Relaxed structures from a DFT study of these cases:
- a 2-atom Ti cluster on α-cristobalite SiO2(101) with 2.4 OSiMe3 and 2.4 OH per nm²
- a single Ti adatom on α-cristobalite SiO2(101) with 2.4 OSiMe3 and 2.4 OH per nm²
- a 3-atom Ti cluster on α-cristobalite SiO2(101) with 2.4 OSiMe3 and 2.4 OH per nm²
- a 4-atom Ti cluster on α-cristobalite SiO2(101) with 2.4 OSiMe3 and 2.4 OH per nm²
- a 5-atom Ti cluster on α-cristobalite SiO2(101) with 2.4 OSiMe3 and 2.4 OH per nm²
- a 6-atom Ti cluster on α-cristobalite SiO2(101) with 2.4 OSiMe3 and 2.4 OH per nm²

They can include metastable forms and reference structures, such as a clean host or a free molecule. Learned potentials proposed many of the starting structures, and made any amorphous part.

A slab (C12H48O64Si36Ti2, net moment 2 μB), relaxed in r2SCAN+rVV10 with the first 40 atoms held:
162
Lattice="12.8567 0 0 -2.0524 12.6918 0 0 0 30.6" pbc="T T F"
H 7.08 2.814 2
H 3.353 5.987 2
H -0.375 9.16 2
H 8.755 12.333 2
H 1.73 0.184 2.474
H 10.859 3.357 2.474
H 7.132 6.53 2.474
H 3.405 9.703 2.474
O 5.86 1.102 3.332
O 2.133 4.275 3.332
O 11.262 7.448 3.332
O 7.535 10.621 3.332
Si 6.589 2.542 3.355
Si 2.862 5.715 3.355
Si -0.866 8.888 3.355
Si 8.264 12.061 3.355
Si 2.254 0.294 3.843
O 9.266 0.518 3.774
Si 11.383 3.467 3.843
O 5.539 3.691 3.774
Si 7.656 6.64 3.843
O 1.812 6.864 3.774
Si 3.929 9.813 3.843
O 10.942 10.037 3.774
O 0 2.816 3.898
O 9.129 5.989 3.898
O 5.402 9.162 3.898
O 1.675 12.335 3.898
Si 5.232 0.017 4.345
O 2.383 1.84 4.29
Si 1.505 3.19 4.345
O 11.512 5.013 4.29
Si 10.634 6.363 4.345
O 7.785 8.186 4.29
Si 6.907 9.536 4.345
O 4.058 11.358 4.29
O 7.806 2.577 4.414
O 4.078 5.75 4.414
O 0.351 8.923 4.414
O 9.48 12.096 4.414
Si 9.103 1.724 4.832
Si 5.376 4.892 4.848
Si 1.648 8.066 4.839
O 10.412 2.669 4.868
O 6.682 5.845 4.866
O 2.957 9.011 4.864
Si 10.783 11.236 4.86
O -0.776 12.198 4.864
O 5.254 0.639 5.835
O 1.542 3.834 5.834
O 10.668 6.991 5.835
O 6.915 10.143 5.849
O 8.872 1.124 6.305
O 5.186 4.289 6.333
O 1.414 7.451 6.307
O 10.637 10.67 6.37
O 0.435 1.903 7.168
O 9.571 5.087 7.242
O 2.148 11.36 7.201
Si 4.82 0.154 7.317
Si 1.101 3.378 7.314
Si 10.239 6.561 7.331
O 5.871 8.212 7.281
Si 6.488 9.707 7.348
O 3.629 6.877 7.63
O 11.067 0.57 7.669
Si 2.139 7.488 7.747
Si 9.564 1.165 7.754
O 7.357 3.749 7.776
Si 5.842 4.304 7.809
O 3.692 1.167 7.89
O -0.004 4.368 7.948
O 9.156 7.602 7.917
O -0.081 10.113 7.893
Si -1.583 10.685 7.866
O 5.378 10.714 7.954
Si 12.542 0.905 8.183
O 6.106 0.246 8.284
O 9.685 2.675 8.326
O 2.362 3.371 8.316
Si 8.86 4.068 8.282
O 11.529 6.586 8.298
Si 5.077 7.203 8.271
O 2.244 8.988 8.32
O 7.765 9.78 8.326
Si 1.459 10.412 8.339
O 5.889 5.809 8.411
O -1.516 12.24 8.402
O 8.706 0.237 8.732
O 1.282 6.562 8.748
Si 3.602 2.468 8.834
O 4.955 3.345 8.76
O 10.332 9.798 8.824
Si -0.087 5.714 8.854
Si 8.991 8.893 8.888
Si 5.288 12.064 8.851
O 12.582 1.55 9.7
O 8.927 4.657 9.79
O 4.973 7.812 9.77
O 1.647 11.121 9.76
H 12.1 2.359 9.908
H 4.559 8.675 9.882
H 8.42 5.447 9.999
O 3.298 2.004 10.366
H 7.639 2.106 10.42
O -0.291 5.321 10.399
O 8.692 8.39 10.376
H 0.861 11.296 10.418
O 5.108 11.728 10.406
H -0.162 8.392 10.489
H 3.427 5.129 10.658
Ti 1.331 0.373 10.837
H 5.945 1.85 10.84
H 10.994 8.058 10.828
H 4.985 4.447 11.142
C 6.966 1.773 11.214
H 6.734 6.126 11.167
C -0.857 8.001 11.239
H 6.359 9.964 11.274
H 9.822 0.32 11.371
H 0.778 3.453 11.433
C 3.945 4.578 11.447
Si 7.396 0.031 11.732
Si 3.196 2.912 11.795
Si -0.343 6.296 11.763
H 2.056 6.888 11.825
Si 7.972 8.155 11.854
H 7.087 2.477 12.042
H 8.224 5.646 12.027
C 7.418 6.379 11.983
H 5.566 8.628 12.1
H -0.808 8.684 12.096
C 6.473 9.234 12.074
C 9.195 0.038 12.221
C 1.375 2.932 12.182
Ti -0.913 11.662 12.165
H 3.941 5.202 12.343
H 0.96 1.911 12.373
H 10.348 5.343 12.461
C 1.333 6.492 12.542
H 7.508 11.773 12.593
H 3.197 12.007 12.682
C 11.336 5.434 12.914
H 6.842 6.271 12.907
H 9.362 0.782 13.006
H 1.739 5.577 12.968
H 6.538 9.78 13.017
C 4.226 12.045 13.049
H 5.152 2.105 13.117
H 1.212 3.427 13.144
H 11.694 4.422 13.123
H 9.59 9.579 13.064
C 4.069 2.093 13.207
H 10.06 7.883 13.193
C 9.207 8.559 13.183
H 3.731 1.061 13.321
H 1.243 7.225 13.35
H 4.522 11.026 13.308
H 11.232 5.953 13.869
H 4.242 12.645 13.961
H 3.8 2.631 14.122
H 8.72 8.502 14.16

A slab (C12H48O64Si36Ti2), relaxed in r2SCAN+rVV10 with the first 40 atoms held:
162
Lattice="12.8567 0 0 -2.0524 12.6918 0 0 0 30.6" pbc="T T F"
H 7.08 2.814 2
H 3.353 5.987 2
H -0.375 9.16 2
H 8.755 12.333 2
H 1.73 0.184 2.474
H 10.859 3.357 2.474
H 7.132 6.53 2.474
H 3.405 9.703 2.474
O 5.86 1.102 3.332
O 2.133 4.275 3.332
O 11.262 7.448 3.332
O 7.535 10.621 3.332
Si 6.589 2.542 3.355
Si 2.862 5.715 3.355
Si -0.866 8.888 3.355
Si 8.264 12.061 3.355
Si 2.254 0.294 3.843
O 9.266 0.518 3.774
Si 11.383 3.467 3.843
O 5.539 3.691 3.774
Si 7.656 6.64 3.843
O 1.812 6.864 3.774
Si 3.929 9.813 3.843
O 10.942 10.037 3.774
O 0 2.816 3.898
O 9.129 5.989 3.898
O 5.402 9.162 3.898
O 1.675 12.335 3.898
Si 5.232 0.017 4.345
O 2.383 1.84 4.29
Si 1.505 3.19 4.345
O 11.512 5.013 4.29
Si 10.634 6.363 4.345
O 7.785 8.186 4.29
Si 6.907 9.536 4.345
O 4.058 11.358 4.29
O 7.806 2.577 4.414
O 4.078 5.75 4.414
O 0.351 8.923 4.414
O 9.48 12.096 4.414
Si 9.095 1.715 4.827
Si 5.375 4.891 4.849
Si 1.652 8.076 4.828
O 10.404 2.667 4.871
O 6.679 5.843 4.863
O 2.959 9.019 4.862
Si 10.778 11.24 4.862
O -0.772 12.194 4.862
O 5.314 0.664 5.827
O 6.998 10.158 5.833
O 1.511 3.801 5.864
O 10.663 6.904 5.876
O 8.823 1.005 6.246
O 5.152 4.3 6.333
O 1.441 7.516 6.32
O 10.619 10.688 6.374
O 2.248 11.365 7.154
Si 4.951 0.141 7.305
O 6.155 8.126 7.261
Si 6.661 9.657 7.326
O 0.518 1.908 7.365
Si 1.235 3.342 7.391
Si 10.35 6.531 7.426
O 11.13 0.498 7.468
O 7.436 3.847 7.546
O 9.708 5.068 7.542
O 3.773 7.1 7.485
Si 9.617 1.019 7.637
Si 2.263 7.597 7.702
Si 5.916 4.309 7.761
O -0.045 10.241 7.767
O 5.463 10.58 7.907
Si -1.568 10.775 7.851
O 3.836 1.095 7.975
O 9.316 7.608 8.024
O 9.669 2.538 8.174
O 0.26 4.351 8.226
Si 5.206 7.238 8.227
O 6.243 0.146 8.27
Si 12.46 0.936 8.305
O 2.595 3.357 8.263
O 11.741 6.627 8.274
O 7.928 9.81 8.301
Si 1.469 10.477 8.264
Si 8.837 3.965 8.364
O 5.851 5.78 8.43
O 2.244 9.066 8.37
O -1.565 12.272 8.475
O 8.83 0.091 8.702
O 5.171 3.268 8.749
O 1.518 6.601 8.714
Si 5.407 11.921 8.808
Si 3.792 2.449 8.851
Si 0.124 5.826 8.894
Si 9.135 8.931 8.934
O 10.48 9.819 8.86
O 12.024 1.67 9.664
O 5.052 7.893 9.703
O 1.56 11.158 9.736
H 11.107 4.195 9.813
H 4.802 8.82 9.776
H 1.177 12.035 9.842
O 8.697 4.013 9.934
H 0.151 8.675 10.185
O 5.213 11.477 10.34
O 3.525 2.03 10.386
Ti 10.245 2.726 10.399
O 8.822 8.566 10.449
O 0.069 5.634 10.526
Ti -0.311 3.447 10.574
H 7.739 1.876 10.756
H 11.459 8.319 10.938
H 2.751 7.211 11.048
H 6.093 1.444 11.108
C -0.326 8.382 11.123
H 4.432 4.91 11.23
H 7.955 12.501 11.281
C 7.111 1.371 11.499
H 1.612 4.078 11.478
H 8.42 5.632 11.558
H 5.748 3.827 11.65
H 10.088 6.098 11.746
Si 0.39 6.789 11.739
H -0.151 9.194 11.833
Si 5.534 12.282 11.761
Si 3.554 2.699 11.904
H 11.367 2.881 11.928
C 4.738 4.131 11.933
H 6.18 7.455 11.915
C 2.226 6.969 11.974
Si 8.576 8.054 11.999
H 6.375 9.193 12.044
H 1.097 2.444 12.113
C 9.083 6.279 12.136
C 7.352 12.158 12.129
C 1.806 3.283 12.213
H 7.642 11.125 12.329
H 7.167 1.958 12.419
H 2.685 6.078 12.405
C 6.766 8.238 12.398
H 2.403 7.791 12.675
H 3.451 11.414 12.743
H 9.548 10.19 12.85
H 4.787 4.585 12.927
H 9.68 0.066 13.001
H 3.285 0.505 12.984
H 4.961 1.039 13.122
C 3.927 1.374 13.149
H 11.969 5.16 13.097
H 10.648 8.849 13.124
C 9.597 9.137 13.132
C 4.496 11.447 13.058
H 1.646 3.699 13.209
H 9.068 5.947 13.179
H 4.829 10.418 13.211
C -0.398 6.12 13.291
H 6.6 8.18 13.478
H 11.695 6.794 13.681
H 4.548 11.961 14.02
H 0.347 5.97 14.075
H 3.722 1.747 14.156
H 9.239 9.051 14.162

A slab (C12H48O64Si36Ti2, net moment 2 μB), relaxed in PBEsol with the first 40 atoms held:
162
Lattice="12.8567 0 0 -2.0524 12.6918 0 0 0 30.6" pbc="T T F"
H 7.08 2.814 2
H 3.353 5.987 2
H -0.375 9.16 2
H 8.755 12.333 2
H 1.73 0.184 2.474
H 10.859 3.357 2.474
H 7.132 6.53 2.474
H 3.405 9.703 2.474
O 5.86 1.102 3.332
O 2.133 4.275 3.332
O 11.262 7.448 3.332
O 7.535 10.621 3.332
Si 6.589 2.542 3.355
Si 2.862 5.715 3.355
Si -0.866 8.888 3.355
Si 8.264 12.061 3.355
Si 2.254 0.294 3.843
O 9.266 0.518 3.774
Si 11.383 3.467 3.843
O 5.539 3.691 3.774
Si 7.656 6.64 3.843
O 1.812 6.864 3.774
Si 3.929 9.813 3.843
O 10.942 10.037 3.774
O 0 2.816 3.898
O 9.129 5.989 3.898
O 5.402 9.162 3.898
O 1.675 12.335 3.898
Si 5.232 0.017 4.345
O 2.383 1.84 4.29
Si 1.505 3.19 4.345
O 11.512 5.013 4.29
Si 10.634 6.363 4.345
O 7.785 8.186 4.29
Si 6.907 9.536 4.345
O 4.058 11.358 4.29
O 7.806 2.577 4.414
O 4.078 5.75 4.414
O 0.351 8.923 4.414
O 9.48 12.096 4.414
Si 1.646 8.07 4.827
Si 9.103 1.72 4.852
O 10.417 2.669 4.886
Si 5.379 4.893 4.862
O 6.689 5.846 4.881
O 2.962 9.012 4.886
Si 10.796 11.23 4.891
O -0.774 12.212 4.875
O 10.687 7.001 5.839
O 5.256 0.609 5.852
O 1.483 3.815 5.857
O 6.935 10.171 5.852
O 8.842 1.154 6.349
O 1.331 7.403 6.261
O 5.191 4.313 6.365
O 10.769 10.653 6.422
O 0.445 1.892 7.309
O 9.575 5.114 7.268
Si 10.247 6.591 7.339
O 5.823 8.301 7.279
Si 4.779 0.232 7.353
Si 1.058 3.389 7.363
Si 6.487 9.769 7.364
O 2.082 11.452 7.427
O 3.639 6.825 7.465
Si 2.143 7.421 7.645
O 11.031 0.596 7.699
Si 9.545 1.217 7.805
O 3.714 1.366 7.83
O 7.338 3.82 7.844
Si 5.836 4.429 7.853
O 9.145 7.632 7.903
O -0.089 4.35 8.018
Si -1.527 10.726 7.973
O 5.411 10.844 7.955
O 6.068 0.379 8.345
Si 12.485 0.933 8.341
O 2.34 3.525 8.347
Si 8.848 4.133 8.34
O 11.526 6.63 8.338
Si 4.995 7.297 8.264
O 2.226 8.919 8.27
O -0.027 10.197 8.253
O 9.66 2.728 8.398
O 5.907 5.946 8.421
O 7.753 9.813 8.374
O -1.602 12.256 8.524
O 1.322 6.499 8.697
O 8.664 0.343 8.85
Si 3.596 2.628 8.836
Si 1.528 10.578 8.752
O 4.936 3.533 8.867
Si -0.094 5.732 8.877
Si 8.994 8.91 8.899
O 10.335 9.81 8.878
Si 5.243 12.162 8.87
O 4.63 7.992 9.659
H 2.998 0.18 9.845
O 12.343 1.612 9.82
H 11.931 2.493 9.836
O 8.924 4.739 9.852
O 1.246 11.938 9.937
H 8.605 5.649 9.984
Ti 3.026 8.963 10.15
O 3.318 2.046 10.328
H -0.428 8.624 10.291
O 8.71 8.348 10.385
O -0.228 5.482 10.48
O 4.957 11.902 10.489
H 2.41 6.738 10.836
Ti 2.893 11.159 10.832
H 7.991 2.347 10.918
H 10.1 0.356 11.113
H 10.958 8.066 11.095
C -0.817 8.199 11.233
H 6.289 2.011 11.296
H 3.802 4.897 11.52
C 7.323 1.851 11.639
H 0.869 3.63 11.645
H 5.848 7.978 11.613
Si 0.064 6.631 11.673
C 1.892 7.086 11.749
H 7.751 11.386 11.686
Si 7.73 0.043 11.81
H 3.576 9.724 11.775
H 6.207 9.684 11.801
H 0.711 1.89 11.948
Si 3.091 2.541 11.914
H 1.947 8.207 11.89
C 7.51 12.445 11.86
Si 8.271 8.274 11.99
H -0.653 8.959 12.014
H 5.165 3.903 12.075
H 7.777 5.829 12.137
C 1.28 2.79 12.227
C 4.088 4.088 12.21
C 6.474 8.686 12.178
H 9.528 6.128 12.262
H 9.645 10.322 12.433
C 8.537 6.512 12.55
H 7.445 2.365 12.607
H 2.435 6.67 12.611
H 3.271 0.185 12.689
H 9.947 0.021 12.858
H 4.816 1.069 12.924
C 3.72 1.15 12.986
C 9.345 9.429 13.002
H 3.933 4.452 13.239
H 6.19 8.635 13.242
H 1.109 2.99 13.298
H 11.338 5.555 13.27
C -0.475 5.902 13.298
H 10.263 8.929 13.346
H 3.763 11.936 13.287
C 4.868 11.969 13.31
H 5.215 10.935 13.453
H 0.159 5.047 13.577
H 8.463 6.459 13.649
H 8.79 9.768 13.893
H 3.462 1.324 14.043
H -0.39 6.662 14.092
H 5.144 12.558 14.202

A slab (C12H48O64Si36Ti2, net moment 2 μB), relaxed in rev-vdW-DF2 with the first 40 atoms held:
162
Lattice="12.8567 0 0 -2.0524 12.6918 0 0 0 30.6" pbc="T T F"
H 7.08 2.814 2
H 3.353 5.987 2
H -0.375 9.16 2
H 8.755 12.333 2
H 1.73 0.184 2.474
H 10.859 3.357 2.474
H 7.132 6.53 2.474
H 3.405 9.703 2.474
O 5.86 1.102 3.332
O 2.133 4.275 3.332
O 11.262 7.448 3.332
O 7.535 10.621 3.332
Si 6.589 2.542 3.355
Si 2.862 5.715 3.355
Si -0.866 8.888 3.355
Si 8.264 12.061 3.355
Si 2.254 0.294 3.843
O 9.266 0.518 3.774
Si 11.383 3.467 3.843
O 5.539 3.691 3.774
Si 7.656 6.64 3.843
O 1.812 6.864 3.774
Si 3.929 9.813 3.843
O 10.942 10.037 3.774
O 0 2.816 3.898
O 9.129 5.989 3.898
O 5.402 9.162 3.898
O 1.675 12.335 3.898
Si 5.232 0.017 4.345
O 2.383 1.84 4.29
Si 1.505 3.19 4.345
O 11.512 5.013 4.29
Si 10.634 6.363 4.345
O 7.785 8.186 4.29
Si 6.907 9.536 4.345
O 4.058 11.358 4.29
O 7.806 2.577 4.414
O 4.078 5.75 4.414
O 0.351 8.923 4.414
O 9.48 12.096 4.414
Si 1.645 8.066 4.837
Si 9.104 1.718 4.858
O 10.417 2.672 4.895
Si 5.378 4.889 4.859
O 6.687 5.851 4.895
O 2.968 9.005 4.889
Si 10.79 11.226 4.896
O -0.774 12.208 4.886
O 10.7 7.008 5.84
O 5.242 0.617 5.853
O 1.496 3.826 5.857
O 6.935 10.176 5.857
O 1.364 7.362 6.263
O 8.857 1.134 6.352
O 5.184 4.278 6.353
O 10.704 10.625 6.413
O 9.522 5.151 7.258
Si 10.204 6.63 7.332
O 5.727 8.347 7.27
Si 4.71 0.275 7.353
O 0.382 1.977 7.351
Si 1.039 3.461 7.375
Si 6.424 9.818 7.356
O 1.957 11.529 7.45
O 3.593 6.738 7.615
Si 2.133 7.504 7.672
O 11.026 0.558 7.766
Si 9.545 1.207 7.82
O 3.673 1.46 7.79
O 7.351 3.733 7.824
Si 5.865 4.38 7.825
O 9.085 7.7 7.827
O 5.344 10.898 7.915
O -0.08 4.493 7.972
Si -1.553 10.71 7.954
O 2.406 9.027 8.102
Si 5.024 7.22 8.188
O -0.075 10.107 8.175
Si 8.852 4.12 8.323
O 6.014 5.939 8.312
O 5.997 0.429 8.363
Si 12.499 0.933 8.365
O 9.703 2.735 8.377
O 2.306 3.595 8.39
O 11.424 6.681 8.405
O 7.638 9.809 8.438
O -1.55 12.266 8.453
O 8.606 0.372 8.849
Si 3.572 2.681 8.847
O 1.227 6.71 8.766
Si 1.458 10.561 8.764
O 4.923 3.59 8.881
Si -0.133 5.832 8.901
Si 8.937 8.931 8.887
O 10.251 9.871 8.899
Si 5.17 12.199 8.872
O 4.713 7.846 9.71
H 2.907 0.137 9.849
O 8.887 4.739 9.838
O 12.399 1.553 9.879
H 8.664 5.679 9.943
H 12.022 2.445 9.963
O 1.091 11.885 9.977
H 5.457 8.222 10.22
Ti 2.835 9.033 10.203
O 3.335 2.089 10.34
O 8.639 8.281 10.348
H -0.304 8.662 10.393
O -0.239 5.507 10.496
O 4.938 11.919 10.503
Ti 2.839 11.211 10.836
H 10.231 0.285 11.009
H 8.259 2.337 10.96
H 2.44 6.747 10.97
H 11.014 8.089 11.056
H 7.755 11.268 11.213
H 6.535 2.06 11.284
H 3.941 4.983 11.329
C -0.778 8.215 11.284
C 7.553 1.851 11.648
H 0.946 3.695 11.613
C 7.623 12.273 11.643
Si 0.06 6.618 11.735
Si 7.863 0.011 11.772
H 6.089 9.366 11.777
Si 3.197 2.662 11.913
H 5.299 3.99 11.896
C 1.904 7.021 11.894
Si 8.348 8.216 11.992
H 0.835 2.002 12.133
C 4.234 4.218 12.063
H 5.933 7.601 12.056
H 1.999 8.119 12.126
H -0.665 8.953 12.093
H 7.972 5.756 12.213
H 9.708 6.124 12.219
C 1.392 2.94 12.276
C 6.521 8.499 12.305
H 9.8 10.247 12.255
H 7.665 2.331 12.634
C 8.727 6.476 12.564
H 8.087 12.274 12.641
H 2.407 6.504 12.724
H 3.359 0.38 12.9
H 4.939 1.209 12.944
C 9.383 9.479 12.921
C 3.857 1.349 13.066
H 4.135 4.654 13.07
H 11.468 5.164 13.165
H 1.255 3.266 13.319
C -0.553 5.857 13.335
C 5.091 11.981 13.345
H 6.353 8.674 13.38
H 10.224 8.993 13.435
H 3.995 12.056 13.415
H 5.348 10.918 13.452
H 8.729 6.443 13.666
H 8.771 9.986 13.682
H 0.247 5.299 13.839
H -0.898 6.644 14.024
H 3.678 1.643 14.114
H 5.51 12.522 14.211

A slab (C12H48O64Si36Ti2, net moment 2 μB), relaxed in PBEsol with the first 40 atoms held:
162
Lattice="12.8567 0 0 -2.0524 12.6918 0 0 0 30.6" pbc="T T F"
H 7.08 2.814 2
H 3.353 5.987 2
H -0.375 9.16 2
H 8.755 12.333 2
H 1.73 0.184 2.474
H 10.859 3.357 2.474
H 7.132 6.53 2.474
H 3.405 9.703 2.474
O 5.86 1.102 3.332
O 2.133 4.275 3.332
O 11.262 7.448 3.332
O 7.535 10.621 3.332
Si 6.589 2.542 3.355
Si 2.862 5.715 3.355
Si -0.866 8.888 3.355
Si 8.264 12.061 3.355
Si 2.254 0.294 3.843
O 9.266 0.518 3.774
Si 11.383 3.467 3.843
O 5.539 3.691 3.774
Si 7.656 6.64 3.843
O 1.812 6.864 3.774
Si 3.929 9.813 3.843
O 10.942 10.037 3.774
O 0 2.816 3.898
O 9.129 5.989 3.898
O 5.402 9.162 3.898
O 1.675 12.335 3.898
Si 5.232 0.017 4.345
O 2.383 1.84 4.29
Si 1.505 3.19 4.345
O 11.512 5.013 4.29
Si 10.634 6.363 4.345
O 7.785 8.186 4.29
Si 6.907 9.536 4.345
O 4.058 11.358 4.29
O 7.806 2.577 4.414
O 4.078 5.75 4.414
O 0.351 8.923 4.414
O 9.48 12.096 4.414
Si 9.104 1.722 4.844
Si 1.649 8.066 4.849
O 10.418 2.669 4.885
Si 5.378 4.89 4.86
O 6.688 5.845 4.883
O 2.964 9.011 4.881
Si 10.786 11.235 4.872
O -0.769 12.2 4.88
O 1.54 3.831 5.849
O 10.674 6.983 5.848
O 5.272 0.619 5.854
O 6.931 10.136 5.862
O 8.857 1.128 6.327
O 1.39 7.459 6.323
O 5.18 4.292 6.355
O 10.635 10.685 6.396
O 0.433 1.898 7.184
O 2.163 11.345 7.249
Si 4.844 0.14 7.349
Si 1.108 3.373 7.341
O 9.585 5.084 7.287
O 5.894 8.202 7.306
Si 10.258 6.561 7.358
Si 6.508 9.703 7.371
O 3.634 6.875 7.584
O 11.061 0.558 7.671
Si 9.558 1.166 7.78
O 7.358 3.754 7.793
Si 5.839 4.312 7.838
Si 2.143 7.489 7.757
O 3.708 1.164 7.906
O 9.172 7.606 7.945
O -0.075 10.118 7.911
Si -1.577 10.7 7.898
O -0.002 4.353 8.003
O 5.389 10.714 7.969
Si 12.528 0.915 8.213
O 6.117 0.24 8.346
Si 8.858 4.071 8.33
O 11.554 6.596 8.329
Si 5.06 7.208 8.287
O 9.692 2.675 8.368
O 2.372 3.362 8.351
O 2.258 8.98 8.367
O 7.78 9.784 8.367
Si 1.462 10.408 8.4
O 5.879 5.815 8.459
O -1.509 12.257 8.456
O 8.718 0.243 8.788
O 4.968 3.348 8.81
O 1.317 6.544 8.776
Si 3.617 2.455 8.871
Si -0.069 5.714 8.902
Si 9.012 8.893 8.931
O 10.349 9.814 8.877
Si 5.306 12.047 8.902
O 12.534 1.566 9.736
O 4.879 7.82 9.784
H 4.431 8.683 9.849
O 1.629 11.073 9.848
H 12.077 2.407 9.914
O 8.907 4.629 9.855
H 8.455 5.464 10.062
O 3.326 1.961 10.404
O 8.73 8.376 10.425
H 0.799 11.377 10.446
O -0.274 5.348 10.464
H -0.019 8.46 10.514
O 5.148 11.658 10.456
H 7.798 2.053 10.717
Ti 1.336 0.469 10.807
H 3.765 5.042 10.917
H 11.135 8.135 10.927
H 6.056 1.778 10.972
C -0.69 8.075 11.3
C 7.051 1.664 11.428
H 5.232 4.168 11.433
H 0.879 3.484 11.494
H 6.371 9.921 11.524
H 9.903 0.058 11.568
H 7.006 5.993 11.603
H 2.27 6.827 11.626
C 4.183 4.389 11.696
Si -0.166 6.366 11.81
Si 5.381 12.576 11.849
Si 3.271 2.78 11.899
H 5.659 8.344 11.915
Si 8.114 8.186 11.966
H 8.7 5.722 12.134
Ti -0.911 11.764 12.117
C 1.44 2.896 12.237
H -0.598 8.772 12.155
C 6.475 9.035 12.168
H 7.102 2.305 12.323
C 7.816 6.365 12.255
H 0.966 1.87 12.391
C 1.587 6.493 12.422
C 7.165 12.499 12.394
H 4.184 4.953 12.643
H 3.204 11.798 12.73
H 1.966 5.546 12.833
H 10.562 5.552 12.824
H 7.457 11.515 12.789
H 9.639 9.893 12.936
C 11.619 5.595 13.122
C 4.237 11.829 13.111
H 9.386 0.549 13.194
H 5.134 1.717 13.192
H 1.279 3.359 13.227
H 1.619 7.249 13.224
H 10.265 8.257 13.243
C 9.345 8.858 13.191
H 6.353 9.354 13.216
H 3.608 0.774 13.285
C 4.04 1.788 13.265
H 11.951 4.564 13.331
H 7.461 6.233 13.291
H 4.549 10.794 13.323
H 11.684 6.166 14.062
H 4.242 12.388 14.059
H 3.786 2.281 14.22
H 8.893 8.878 14.197

A slab (C12H48O64Si36Ti2, net moment 2 μB), relaxed in rev-vdW-DF2 with the first 40 atoms held:
162
Lattice="12.8567 0 0 -2.0524 12.6918 0 0 0 30.6" pbc="T T F"
H 7.08 2.814 2
H 3.353 5.987 2
H -0.375 9.16 2
H 8.755 12.333 2
H 1.73 0.184 2.474
H 10.859 3.357 2.474
H 7.132 6.53 2.474
H 3.405 9.703 2.474
O 5.86 1.102 3.332
O 2.133 4.275 3.332
O 11.262 7.448 3.332
O 7.535 10.621 3.332
Si 6.589 2.542 3.355
Si 2.862 5.715 3.355
Si -0.866 8.888 3.355
Si 8.264 12.061 3.355
Si 2.254 0.294 3.843
O 9.266 0.518 3.774
Si 11.383 3.467 3.843
O 5.539 3.691 3.774
Si 7.656 6.64 3.843
O 1.812 6.864 3.774
Si 3.929 9.813 3.843
O 10.942 10.037 3.774
O 0 2.816 3.898
O 9.129 5.989 3.898
O 5.402 9.162 3.898
O 1.675 12.335 3.898
Si 5.232 0.017 4.345
O 2.383 1.84 4.29
Si 1.505 3.19 4.345
O 11.512 5.013 4.29
Si 10.634 6.363 4.345
O 7.785 8.186 4.29
Si 6.907 9.536 4.345
O 4.058 11.358 4.29
O 7.806 2.577 4.414
O 4.078 5.75 4.414
O 0.351 8.923 4.414
O 9.48 12.096 4.414
Si 9.103 1.72 4.849
O 10.42 2.669 4.895
Si 5.378 4.888 4.866
O 6.689 5.846 4.893
Si 1.648 8.062 4.856
O 2.965 9.011 4.891
Si 10.784 11.231 4.879
O -0.768 12.199 4.891
O 5.256 0.639 5.85
O 1.541 3.837 5.848
O 10.673 7.001 5.845
O 6.92 10.152 5.861
O 8.852 1.109 6.327
O 1.392 7.438 6.328
O 5.18 4.271 6.357
O 10.63 10.651 6.396
O 0.425 1.902 7.197
O 2.129 11.361 7.238
Si 4.805 0.165 7.342
Si 1.089 3.389 7.34
O 9.567 5.088 7.257
Si 10.229 6.576 7.348
O 5.857 8.213 7.293
Si 6.471 9.719 7.366
O 3.628 6.828 7.628
O 11.063 0.518 7.677
Si 9.564 1.148 7.778
O 7.367 3.71 7.804
Si 5.851 4.292 7.838
Si 2.14 7.471 7.768
O 3.662 1.185 7.903
O 9.123 7.616 7.922
O -0.084 10.069 7.94
Si -1.585 10.669 7.903
O -0.036 4.38 7.968
O 5.343 10.732 7.959
Si 12.533 0.891 8.217
O 6.082 0.273 8.339
O 9.727 2.667 8.349
Si 8.875 4.057 8.313
O 11.511 6.617 8.345
Si 5.071 7.19 8.291
O 2.284 8.978 8.345
O 2.344 3.4 8.37
O 5.923 5.809 8.439
O 7.735 9.804 8.38
Si 1.462 10.395 8.389
O -1.495 12.233 8.443
O 8.698 0.245 8.788
O 4.958 3.351 8.816
O 1.281 6.564 8.799
Si 3.589 2.478 8.877
Si -0.106 5.722 8.899
Si 8.963 8.893 8.931
O 10.315 9.803 8.884
Si 5.267 12.069 8.895
O 12.532 1.535 9.748
O 8.946 4.636 9.835
O 4.927 7.797 9.799
O 1.654 11.074 9.835
H 12.015 2.338 9.943
H 4.461 8.647 9.894
H 8.452 5.447 10.044
O 3.301 1.997 10.419
O 8.664 8.356 10.419
O -0.309 5.327 10.456
H -0.134 8.43 10.537
H 0.856 11.305 10.474
O 5.096 11.707 10.457
H 7.752 2.123 10.593
H 3.515 5.145 10.769
Ti 1.33 0.412 10.895
H 6.021 1.869 10.912
H 11.008 8.089 10.867
C 7.028 1.762 11.339
H 5.058 4.407 11.269
C -0.839 8.039 11.288
H 9.868 0.17 11.431
H 6.795 6.034 11.358
H 6.283 9.914 11.379
H 0.789 3.481 11.483
C 4.008 4.56 11.56
Si -0.315 6.331 11.822
H 2.113 6.879 11.8
Si 5.364 12.681 11.813
Si 3.21 2.9 11.873
Si 7.974 8.148 11.933
H 8.368 5.645 12.137
C 7.518 6.341 12.132
H 5.529 8.482 12.102
H -0.795 8.729 12.149
C 6.407 9.141 12.146
H 7.111 2.431 12.211
C 1.376 2.948 12.244
Ti -0.904 11.708 12.231
C 7.174 12.627 12.296
H 0.941 1.925 12.433
H 4.003 5.165 12.479
H 10.386 5.376 12.612
C 1.391 6.539 12.559
H 7.499 11.658 12.697
H 3.201 11.943 12.757
C 11.395 5.487 13.032
H 1.786 5.636 13.038
H 9.427 0.697 13.067
H 7.003 6.225 13.101
H 6.415 9.634 13.13
H 9.562 9.706 13.05
C 4.236 11.993 13.131
H 5.147 2.056 13.229
H 1.214 3.447 13.213
C 9.208 8.677 13.234
C 4.053 2.034 13.289
H 11.767 4.478 13.267
H 1.327 7.328 13.327
H 10.088 8.025 13.287
H 3.713 0.989 13.359
H 4.541 10.973 13.404
H 11.319 6.045 13.978
H 4.245 12.608 14.043
H 3.753 2.545 14.219
H 8.719 8.666 14.221
